First-principles data

Si(100)-(2×1), with one H on each dimer atom, band of the rock of CH3 bonded to N (the 2nd highest in wavenumber of 3 such; one mode per cell) at the reacting site after the step Si-H* + Mo(NtBu)2(NMe2)2 → Si-Mo(NtBu)2(NMe2)* + HNMe2, 1.2 nm² cell by r2SCAN+rVV10 (remark: not checked against measurements; the product may have lower forms) -> IR intensity per cell with the field normal to the surface 0.3 km/mol
wurtzite AlN [P63mc], Y on Al's site next to a vacancy of N, charge -1, spin 1, about Cs symmetry, nucleus: Al with 3 N at 1.90 to 1.95 Å, 2.91 Å from the atom with the most spin, mean of 2 alike by r2SCAN on HSE06 geometries (remark: the ground state is unsure) -> aluminum-27 nuclear quadrupole coupling eQV_zz/h -4.40 MHz, integrated spin magnetization in the atom's Voronoi volume 0.266 electrons
Hf [P6_3/mmc, no. 194], Fe interstitial by RPBE on r2SCAN geometries (remark: not checked against measurements) -> solution energy of Fe relative to bulk Fe 1.56 eV
formation of CoH(OH)Cl2 from CoCl2 and H2O by gas-phase oxidative addition by transition-state theory with Eckart tunneling on ωB97M-V//ωB97X-D3(BJ) (remark: this method missed its lab check on rates; needs a change of spin, so may be far slower; may be far slower at low pressure; a path in another spin may be far faster) -> log10 of the high-pressure limiting rate coefficient in cm³ molecule⁻¹ s⁻¹ for the doublet channel at 100 °C -51.8, log10 of the high-pressure limiting rate coefficient in cm³ molecule⁻¹ s⁻¹ for the doublet channel at 200 °C -43.4, log10 of the high-pressure limiting rate coefficient in cm³ molecule⁻¹ s⁻¹ for the doublet channel at 300 °C -37.9, log10 of the high-pressure limiting rate coefficient in cm³ molecule⁻¹ s⁻¹ for the doublet channel at 400 °C -34.0
Co at the Σ = 19 (331)[1-10] symmetric tilt boundary in face-centered cubic Cu, substituting for Cu, 0.9 solute atoms per nm² by LDA + Landauer transport (remark: the same calculation in r2SCAN missed its lab check on pure metals' clean boundaries; the solute hardly binds there; the solute's site lies off the boundary plane; what a magnetic solute adds depends strongly on the functional; may not be converged) -> increase in resistance-area product over the clean boundary 0.069 fΩ m², areal resistance 0.315 fΩ m², average electron reflection coefficient 26.8 %, Landauer–Büttiker conductance per unit area 0.8486 ×10¹⁵ S/m²
Ga vacancy with added 2 H near the interface of amorphous Al2O3 on amorphous InGaZnO4, 2.2 Å into the amorphous InGaZnO4 from interface 1 by HISS (remark: one site in one model; a metastable level in HSE06; the glass itself may hold the carrier; includes a wider rearrangement of the stack; the same calculation in HSE06 missed its lab check) -> (+1/0) charge transition level above the VBM of amorphous InGaZnO4 2.88 eV
OH-terminated α-cristobalite SiO2(101) with 4.9 single Si-OH groups per nm², band of the antisymmetric Si-C stretch of CH3 bonded to Si (mixed with the rock of CH3 bonded to Si; one mode per cell) at the reacting site before the step O-SiMe3* + InMe3 → O-InMe2* + SiMe4 (earlier: SiMe3(NMe2) binds at O-H and loses NMe2 as HNMe2), 1.6 nm² cell by r2SCAN+rVV10 (remark: such values missed their lab check in r2SCAN+rVV10; less sure, as it couples to atoms that were held) -> wave number (harmonic) 694 1/cm, harmonic freq. (deuterated, H → D) 558 1/cm
cubic Y2O3 [Ia-3], Ni on Y's site, charge 0, spin 1/2, on the Y site with 6 O at a mean 2.28 Å, about Ci symmetry, nucleus: O with 1 Ni at 2.00 Å and 3 Y at 2.34 to 2.35 Å, 2.0 Å from the atom with the most spin, mean of 2 alike by r2SCAN on HSE06 geometries -> e²qQ/h for ¹⁷O -5.98 MHz, integrated spin magnetization in the atom's Voronoi volume -0.043 electrons